DFT results

HfO2 (space group Pca21), Si on Hf's site next to Y on Hf's site by hybrid DFT (HSE06) → association energy for Fermi energy at mid-gap (positive if bound) 0.35 eV, association energy for Fermi energy at the conduction band edge (positive if bound) -0.08 eV, association energy for neutral pair from neutral constituents (positive if bound) 0.81 eV